Formula, Case, Functional, Remark, Result
reaction SiI* + H* → HI* + Si* on Si-terminated hexagonal MoSi2(10-11), -, rev-vdW-DF2, not checked against measurements, reaction energy (each species adsorbed separately) 1.35 eV
hydroxylated monoclinic ZrO₂(1̄11) with 4.5 bridging OH nm⁻², "reaction [C4H9O]* + Ru(tmm)(CO)3 → [C4H9O]Ru(tmm)(CO)2* + CO (Ru(tmm)(CO)3 = tricarbonyl(trimethylenemethane)ruthenium) at a full inhibitor layer of butanal (bound by butanal + H* → C4H9O*; 3.0 per nm²), less one molecule per cell,, in-plane cell area 1.33 nm²", ωB97M-V//r²SCAN+rVV10, not checked against measurements, reaction energy (from the separated reactants to the adsorbed products) 0.30 eV
CH₃CCCCH₂ + O → CH₃CCCCH + OH reaction with all species adsorbed on Mo(110), -, RPBE//rev-vdW-DF2, not checked against measurements, reaction energy (each species adsorbed separately) 0.55 eV
reaction SiH* → H* + Si* on Si-terminated HfSi(210) (axes b < c < a), -, rev-vdW-DF2, not checked against measurements, reaction energy (each species adsorbed separately) -0.11 eV
cyclo[C(CH₂CH₃)(SiI₃)CHCHCHCH]* dissociation to (EtCp)* and SiI₃* over Ru/Si-terminated RuSi(110) in the CsCl structure, -, rev-vdW-DF2, not checked against measurements, reaction energy (each species adsorbed separately) -1.98 eV
scission of surface-bound RhCl(PF₃) into surface-bound RhCl and PF₃ on the Al/Rh termination of RhAl(110), -, r²SCAN+rVV10//rev-vdW-DF2, this method puts whole depositions too far uphill, reaction energy (each species adsorbed separately) 0.24 eV
Al(N(CH₃)₂)(Me-amd)* → Al(Me-amd)* + N(CH₃)₂* on the Al/Ni-terminated NiAl(110) surface, "Me-amd: N,N'-dimethylacetamidinate", optB88-vdW//rev-vdW-DF2, this method puts whole depositions too far uphill, reaction energy (each species adsorbed separately) 0.94 eV
CH₃C(C)CH₂ + O → CH₃C(C)CH + OH reaction with all species adsorbed on Ru(0001), -, rev-vdW-DF2, not checked against measurements, reaction energy (each species adsorbed separately) 0.49 eV
bare Co(0001) slab, "reaction Ru(C6H6)(chd) → C12H13Ru* + H* (by C-H scission; Ru(C6H6)(chd) = (benzene)(1,3-cyclohexadiene)ruthenium), in-plane cell area 0.84 nm²", rev-vdW-DF2//r²SCAN+rVV10, not checked against measurements, reaction energy (from the separated reactants to the adsorbed products) -1.18 eV
reaction cyclo[CH(Si)CHCHCHCH]* → (Cp)* + Si* on Si-terminated TiSi(210) (axes b < c < a), -, rev-vdW-DF2, not checked against measurements, reaction energy (each species adsorbed separately) -0.67 eV
the reaction CH3C(CH2)CH3* → CH3C(CH)CH3* + H* on Si-terminated TaSi2(10-12), -, RPBE//rev-vdW-DF2, not checked against measurements, reaction energy (each species adsorbed separately) -0.18 eV
TiBr₃(ads) → TiBr₂(ads) + Br(ads) on Si-terminated C54-phase TiSi₂(111), -, rev-vdW-DF2, this method puts whole depositions too far uphill, reaction energy (each species adsorbed separately) -0.04 eV
clean TiN(100), "reaction Ru(EtCp)2 → C14H17Ru* + H* (by C-H scission, on the surface's metal atoms; Ru(EtCp)2 = bis(ethylcyclopentadienyl)ruthenium) at a full inhibitor layer of butanal (bound by butanal → C4H7O* + ½ H2; 5.6 per nm²), less one molecule per cell,, in-plane cell area 1.78 nm²", rev-vdW-DF2//r²SCAN+rVV10, not checked against measurements, reaction energy (from the separated reactants to the adsorbed products) 1.98 eV
Hf(NH₃)Cl₄* dissociation to Hf(NH₂)Cl₄* + H* on the HfN(100) surface exposing both Hf and N, -, r²SCAN+rVV10//rev-vdW-DF2, this method puts whole depositions too far uphill; the program warned about an electronic state, reaction energy (each species adsorbed separately) -0.82 eV
amorphous HfO₂ surface bearing 6.7 OH groups per nm², "reaction [C11H19O2]* + HfCp(NMe2)3 → NMe2* + [C11H19O2]Hf(C5H5)(NMe2)2* (HfCp(NMe2)3 = (cyclopentadienyl)tris(dimethylamido)hafnium) at a full inhibitor layer of 2,2,6,6-tetramethyl-3,5-heptanedione (enol) (bound by Hthd + OH* → C11H19O2* + H2O; 1.7 per nm²), less one molecule per cell,, in-plane cell area 1.19 nm²", r²SCAN+rVV10, "not checked against measurements; a product has no bond to the surface, and might desorb; one patch of a glass that a learned potential made", reaction energy (from the separated reactants to the adsorbed products) -0.47 eV
otherwise clean Ge(001)-2×1 with one As atom at the other end of the first atom's dimer, "reaction H* + H* → H2(g) (recombinative desorption) at neighbouring atoms of two dimers in one row (Ge-H and Ge-H), in-plane supercell area 2.56 nm²", HSE06-D3(BJ)//r²SCAN+rVV10, not checked against measurements, "reaction energy (to the separated products) 1.30 eV; reaction energy (to the adsorbed products, before desorption) 1.21 eV; desorption energy of the gaseous product 0.09 eV"
"decomposition SiClF₃* → SiClF₂* + F* over MnP-structured RhSi (011), Si termination, axes b < a < c", -, r²SCAN+rVV10//rev-vdW-DF2, not checked against measurements, reaction energy (each species adsorbed separately) -1.20 eV
amorphous SiO₂ surface bearing 4.1 OH groups per nm², "reaction O-H* + Hf(NMe2)4 → O-Hf(NMe2)3* + HNMe2 (Hf(NMe2)4 = tetrakis(dimethylamido)hafnium) at a full inhibitor layer of 1,2,4-triazole (bound by triazole + OH* → C2H2N3* + H2O; 3.4 per nm²), less one molecule per cell,, in-plane cell area 1.45 nm²", rev-vdW-DF2//r²SCAN+rVV10, not checked against measurements; one patch of a glass that a learned potential made; the slab has a lower form, reaction energy (from the separated reactants to the adsorbed products) -1.30 eV; reaction energy (from the separated reactants to the separated products) -1.06 eV
CH₃CNC + O → CH₂CNC + OH reaction with all species adsorbed on Rh(111), -, RPBE//rev-vdW-DF2, not checked against measurements, reaction energy (each species adsorbed separately) 0.60 eV
a-Si₃N₄ surface bearing 4.3 NH₂ groups and 4.3 NH groups per nm², "reaction Ru(tmm)(CO)3 → Ru(tmm)(CO)2* + CO (Ru(tmm)(CO)3 = tricarbonyl(trimethylenemethane)ruthenium) at a full inhibitor layer of benzoic acid (bound by PhCOOH + NH2* → C7H5O2* + NH3; 4.3 per nm²), less one molecule per cell,, in-plane cell area 1.16 nm²", rev-vdW-DF2//r²SCAN+rVV10, not checked against measurements; its edge-sharing tetrahedra may be unusually reactive; one patch of a glass that a learned potential made; the slab has a lower form, reaction energy (from the separated reactants to the adsorbed products) 1.86 eV; reaction energy (from the separated reactants to the separated products) 2.01 eV
Si₀.₅Ge₀.₅(100) (2×1) reconstruction with one F on each atom of the dimers, "etch step (*Ge)SiF3 + HF(g) → *GeH + SiF4(g) (HF breaking the last Si-Ge back bond; once the site has reacted with 2 F2), bonded neighbors of one Si in the initial state: F (1.56 Å), F (1.59 Å), F (1.59 Å), Ge (2.36 Å), lateral cell area 1.22 nm²", HSE06-D3(BJ)//r²SCAN+rVV10, not checked against measurements; one random arrangement of the alloy; other bonds change too, "reaction energy (from the separated reactants to the separated products) -1.08 eV; reaction energy (from the separated reactants to the adsorbed products, before desorption) -1.50 eV; desorption energy of the gaseous product 0.42 eV"
CHCO* dissociation to CHC* + O* at the (111) surface of iridium, -, optB88-vdW//rev-vdW-DF2, not checked against measurements, reaction energy (each species adsorbed separately) 0.74 eV
the reaction AlH(N(CH3)2)* → AlH* + N(CH3)2* on Al/Co-terminated CoAl(110), -, rev-vdW-DF2, this method puts whole depositions too far uphill, reaction energy (each species adsorbed separately) 0.76 eV
H-terminated Si(111) with one H per top-layer Si atom, "etch step (*Si)SiF3 → *SiF + SiF2(g) (SiF2 leaving), 1.15 nm² slab cell", ωB97M-V//r²SCAN+rVV10 with a CCSD(T) cluster correction, not checked against measurements, "reaction energy (to the adsorbed products, before desorption) 1.98 eV"
reaction chain-C6* → CCCCC* + C* on Al/Ir-terminated IrAl(110), chain-C6: a chain of bare carbon atoms, rev-vdW-DF2, not checked against measurements, reaction energy (each species adsorbed separately) 0.69 eV
amorphous WO3 with 4.1 OH per nm² (a model of tungsten's native oxide), "reaction RuO4 → RuO4 (which only trades O with the surface, and is left with no bond to it), 1.46 nm² cell", optB88-vdW//r²SCAN+rVV10, "not checked against measurements; a product has no bond to the surface, and might desorb; one patch of a glass that a learned potential made", reaction energy (from the separated reactants to the adsorbed products) -0.57 eV
"AlN(0001), with NH2 on three in four of the top Al atoms and NH3 on the rest", "reaction N-H* + Si(nPr)(OMe)3 → N-Si(nPr)(OMe)2* + MeOH (Si(nPr)(OMe)3 = trimethoxy(propyl)silane), 1.00 nm² cell", HSE06-D3(BJ)//r²SCAN+rVV10, not checked against measurements; the polar slab has an unscreened field, "reaction energy (from the separated reactants to the adsorbed products) 0.23 eV; reaction energy (from the separated reactants to the separated products) 0.60 eV; reaction energy (from the separated reactants to the separated products, with the surface annealed) 0.37 eV; desorption energy of the gaseous product 0.37 eV"
the reaction SiHCH2CHCH2* → CH2CHCH2* + SiH* on Ni/Si-terminated NiSi(111), -, r²SCAN+rVV10//rev-vdW-DF2, not checked against measurements; the surface itself rearranges, reaction energy (each species adsorbed separately) -1.01 eV
*AlH(CH₃)I → *AlH(CH₃) + *I on theta-CuAl₂(001) (Al-terminated), -, optB88-vdW//rev-vdW-DF2, this method puts whole depositions too far uphill, reaction energy (each species adsorbed separately) 0.03 eV
the reaction CH3NCCH2* → CH3NCCH* + H* on Al-terminated RuAl(100), -, rev-vdW-DF2, not checked against measurements, reaction energy (each species adsorbed separately) 0.62 eV
hydroxylated (110) face of rutile SnO₂ with 4.7 terminal OH and 4.7 bridging OH per nm², "reaction O-Sn(NMe2)3* + H2O → O-Sn(NMe2)2(OH)* + HNMe2 (co-reactant's ligand exchange; following O-H* + Sn(NMe2)4 → O-Sn(NMe2)3* + HNMe2; the grafted Sn is bonded to one O and one OH of the surface), in-plane supercell area 1.29 nm²", HSE06-D3(BJ)//r²SCAN+rVV10, not checked against measurements; other bonds change too; sensitive to the slab's thickness, reaction energy (from the separated reactants to the separated products) -0.86 eV
"hydrogen-passivated (2×1) reconstruction of the germanium (001) surface, outside the reaction site", "reaction Cl* + H* → HCl(g) (recombinative desorption) at neighbouring atoms of two dimers in one row (Ge-Cl and Ge-H), in-plane supercell area 2.56 nm²", r²SCAN+rVV10, not checked against measurements, reaction energy (to the separated products) 2.36 eV